* Cs₂SnHg₂Te₄ (space group C2/m, #12), (100) facet, 8.1 Å thick: HISS+SOC electron affinity 3.0 eV
* Ga₄BP₄Sb, (112̄0) thin film, ca. 8 Å thick, in the ordered crystal's own setting, outermost P sites occupied by As: r2SCAN meta-GGA electron affinity 4.3 eV
* InAl2NAs2 (space group P3m1), (11-20) surface, 5.8 Å film: DFT-LDA electron affinity 4.8 eV
* InPS₂Se₂ (space group C2, #5), (100) facet, 11.8 Å thick: DFT (PBEsol) electron affinity 4.4 eV
* CsRbAu₂ (space group Amm2, #38), (110) facet, 12.1 Å thick: r2SCAN meta-GGA electron affinity 2.1 eV
* BeTlBr3 (space group C2/m), (001) surface, 16.3 Å film: HSE06 hybrid DFT electron affinity 2.6 eV
* Cs₄TlCl₅ (space group I4, #79), (110) facet, 22.7 Å thick: r2SCAN meta-GGA electron affinity 0.6 eV
* PbSn₂S₃ (space group P3̄m1, #164), (112̄0) facet, 4.1 Å thick: sX-LDA electron affinity 3.5 eV
* K₂PtSb₂ (space group Cmcm, #63), (100) facet, 13.8 Å thick: r2SCAN meta-GGA electron affinity 2.3 eV
* GaAlS₃, neutral S vacancy defect (v_S) (next to 3 Al and 1 Ga) in a sheet, supercell of 20 atoms: DFT-LDA (remark: doubtful) electron affinity 4.0 eV
* RuSeTe (space group P2₁/c, #14), (100) facet, 12.3 Å thick: HISS+SOC electron affinity 3.6 eV
* K2NaIrH6 (space group Fm-3m), (110) surface, 5.7 Å film: r2SCAN meta-GGA electron affinity 1.5 eV
* MoSSe (space group Pmma), sheet, 1 layer: rev-vdW-DF2 electron affinity 4.2 eV
* PtTeSe₄, neutral Se vacancy defect (v_Se) (next to 1 Pt and 2 Te) in a sheet, supercell of 36 atoms: HSE06 hybrid DFT electron affinity 4.3 eV
* Ga₅P₂As₂Sb (space group C2, #5), (100) facet, 13.4 Å thick: DFT (PBEsol) electron affinity 3.9 eV
* Sb₄Te₃ (space group R3̄m, #166), (112̄0) facet, 8.6 Å thick: r2SCAN meta-GGA electron affinity 4.4 eV
* Na₂H₆PtO₆ (space group P3̄, #147), 2D sheet, 2 monolayers: vdW-DF-cx electron affinity 2.0 eV
* Li₆S₂Se (space group I4/mmm, #139), (101) facet, 15.8 Å thick: HSE06 hybrid DFT electron affinity 1.4 eV
* ScCuSe₂, (110) thin film, around 11 Å in thickness, indices relative to the ordered structure's axes: r2SCAN-L electron affinity 4.1 eV
* Cs₂SnBr₄I₂ (space group I4/mmm, #139), (100) facet, 11.9 Å thick: HISS electron affinity 4.8 eV
* Cs₂NaCrF₆ (space group Fm3̄m, #225), (110) facet, 9.2 Å thick: r2SCAN meta-GGA electron affinity 2.3 eV
* Si₂CGe (space group Cm, #8), (010) facet, 10.0 Å thick: r2SCAN meta-GGA electron affinity 4.2 eV
* In2SnBr2I2 (space group C2/m), (110) surface, 12.4 Å film: DFT (PBEsol) electron affinity 4.0 eV
* InAlNSb (space group P3m1, #156), (112̄0) facet, 5.8 Å thick: HSE06 hybrid DFT (remark: doubtful: this k-mesh is coarse for a metal) electron affinity 4.6 eV